First-principles data

crystal	space group	system	functional	result
Ag2InGaS4	I-4	start: HSE06	G0W0@HSE06	smallest direct quasiparticle gap from G0W0 on top of HSE06 2.20 eV; excess of the smallest direct quasiparticle bandgap over the fundamental one in one-shot GW from HSE06 0.00 eV
SrCuIn₄ intermetallic	#63	interstitial H atom	r2SCAN	H–host binding energy for a single guest atom -0.47 eV; change in cell volume induced by one extra hydrogen atom 6.7 Å3; net cell magnetic moment change ΔM for one added H atom 0.00 μB
lithium nickel hydride Li₂Ni₂H₅	#123	(001) surface plane	RPBE	RPBE-calculated hydrogen adsorption energy ΔE_H* 0.50 eV
ordered Zr₀.₇₅Ti₀.₂₅Fe₂	#160	-	r2SCAN	crystal density 7.32 g/cm^3; E_compound − E_competing phases 2 meV per atom; cohesive energy 5.13 eV per atom; density of states at the Fermi level 0.61 per eV per atom